Crystal, Case, Functional, Remark, Initial-state O 1s binding-energy shift (relative to its element's mean in the defect-free film) [eV], Initial-state O 1s binding-energy shift (relative to the same atom without the defect) [eV]
InGaZnO4 in the amorphous state, "O atom (bonded to 3 In and 1 Ga; 2.92 Å from the defect) at an O vacancy (charge +2; the missing O was bonded to 2 Ga and 1 Zn; nearest metals Ga at 2.3 Å, Zn at 2.6 Å, Ga at 3.0 Å, Ga at 3.4 Å and Zn at 3.4 Å)", r2SCAN meta-GGA, "not checked against measurements; a learned potential made the glass; without the cell's charged background, about 0.2 eV higher per unit of positive charge; with the core hole its sign may differ", 0.17, 0.25